Simulation summary

1. Mg₆S₄SeTe (P3m1): PET-MAD-S 1.6 (machine-learned potential) bulk elastic modulus 51 GPa
2. Rb2BrI (P4/mmm), on the lattice of Cs2BrI: GW (G₀W₀@LDA) computed minimum direct band gap 5.939 eV
3. ZrCl (P63mc): PBE+D3(BJ) ρ 5.230 g/cc, average nearest-neighbor distance ⟨d_NN⟩ 2.588 Å, unit-cell edge length a 3.226 Å, c 8.925 Å, minimum Zr–neighbor distance d_min 2.588 Å
4. AlB₂P₂As (I4̄m2): DFT (PBE) volume per atom 15 Å³/atom